Calculated properties

According to DFT (r2SCAN), triclinic Zr12Au4C9Bi6 (P1, No. 1) has a crystallographic density Dx of 9.02 g/cm³, an energy relative to the most stable decomposition products of 52 meV/atom, a cohesive energy of the solid of 6.00 eV/atom and a total DOS at the Fermi energy of 0.24 per eV per atom.
At the DFT (r2SCAN) level, orthorhombic WSc2O6 (Pbcn, No. 60) shows a crystallographic density Dx of 5.91 g/cm³, an energy relative to the most stable decomposition products of -6 meV/atom and a cohesive energy of the solid of 6.88 eV/atom.
According to r²SCAN+U+rVV10, VSbO5 (P21) has a crystallographic density Dx of 4.08 g/cm³ and an energy relative to the most stable decomposition products of 10 meV/atom.
According to DFT (r2SCAN), tetragonal BiGaRh2 (P4/nmm, No. 129) has a crystallographic density Dx of 10.12 g/cm³, an energy relative to the most stable decomposition products of 63 meV/atom, a cohesive energy of the solid of 4.40 eV/atom and a total DOS at the Fermi energy of 0.28 per eV per atom.
According to r²SCAN+rVV10, monoclinic CsAsSeS5 (P21/m, No. 11) has a crystallographic density Dx of 3.22 g/cm³, an energy relative to the most stable decomposition products of 36 meV/atom and a cohesive energy of the solid of 3.12 eV/atom.
According to DFT (r2SCAN), monoclinic NdThGeTaO8 (C2, No. 5) has a crystallographic density Dx of 8.02 g/cm³.
At the DFT (r2SCAN) level, rhombohedral IrCo5 (R3m, No. 160) shows a crystallographic density Dx of 11.55 g/cm³, a cohesive energy of the solid of 5.07 eV/atom and a total DOS at the Fermi energy of 0.77 per eV per atom.
At the DFT (r2SCAN) level, orthorhombic PbCaGe (Cmcm, No. 63) shows a crystallographic density Dx of 6.44 g/cm³, a cohesive energy of the solid of 3.35 eV/atom and a total DOS at the Fermi energy of 0.457 per eV per atom.
At the r²SCAN+rVV10 level, monoclinic Sc6AsSe5 (C2/m, No. 12) shows a crystallographic density Dx of 5.06 g/cm³, an energy relative to the most stable decomposition products of 13 meV/atom, a cohesive energy of the solid of 5.32 eV/atom and a total DOS at the Fermi energy of 0.49 per eV per atom.
According to r²SCAN+U, monoclinic Co23BeO24 (Cm, No. 8) has a crystallographic density Dx of 6.30 g/cm³ and an energy relative to the most stable decomposition products of 46 meV/atom.
At the DFT (r2SCAN) level, monoclinic Al2Ti6Ge4C3 (C2/c, No. 15) shows a crystallographic density Dx of 5.06 g/cm³, an energy relative to the most stable decomposition products of 81 meV/atom, a cohesive energy of the solid of 5.56 eV/atom and a total DOS at the Fermi energy of 0.42 per eV per atom.
At the DFT (r2SCAN) level, orthorhombic Ir3Si (Cmcm, No. 63) shows a crystallographic density Dx of 17.19 g/cm³, an energy relative to the most stable decomposition products of 108 meV/atom, a cohesive energy of the solid of 6.80 eV/atom and a total DOS at the Fermi energy of 0.88 per eV per atom. As measured, Ir3Si (I4/mcm) has a density of 18.511 g/cm³ (X-ray).
At the DFT (r2SCAN) level, Ni2ZnGe3 (Pn-3m) shows a crystallographic density Dx of 7.50 g/cm³, an energy relative to the most stable decomposition products of 19 meV/atom, a cohesive energy of the solid of 3.91 eV/atom and a total DOS at the Fermi energy of 0.31 per eV per atom.
At the DFT (r2SCAN) level, tetragonal Ta5Co2O14 (P42/mnm, No. 136) shows a crystallographic density Dx of 8.59 g/cm³, an energy relative to the most stable decomposition products of 41 meV/atom, a cohesive energy of the solid of 6.96 eV/atom and a total DOS at the Fermi energy of 0.34 per eV per atom.
At the DFT (r2SCAN) level, tetragonal HgW4V2Ti (P4/nmm, No. 129) shows a crystallographic density Dx of 14.26 g/cm³, an energy relative to the most stable decomposition products of 42 meV/atom, a cohesive energy of the solid of 5.86 eV/atom and a total DOS at the Fermi energy of 0.54 per eV per atom.
At the DFT (r2SCAN) level, L10 CdPt shows a crystallographic density Dx of 15.00 g/cm³, an energy relative to the most stable decomposition products of -56 meV/atom, a cohesive energy of the solid of 3.78 eV/atom and a total DOS at the Fermi energy of 0.26 per eV per atom.